First-principles data

compound  symmetry  case  functional  remark  electron affinity χ [eV]
Ge2BiSbTe5  Cm  (010) surface, 12.1 Å film  HSE06@PBE  -  3.85
PbSb2O6-type CaSb$_2$O$_6$(11-20)  -  5.3 Å film  hybrid DFT (HSE06)  -  4.11
SnO2  -  (110) film, about 7 Å thick, with Zr for the outermost Sn  HSEsol  -  3.79
In3GaSe4  Pm  sheet, 2 layers  revPBE+D3(BJ)  doubtful  4.54